DFT results

| compound | symmetry | theory | 193 nm k value of the film | n_film(193 nm) |
|---|---|---|---|---|
| rhombohedral Cr2Ta2O11 | R-3m, no. 166 | r²SCAN+U with the gap of HSE06, with independent particles | 1.46 | 1.87 |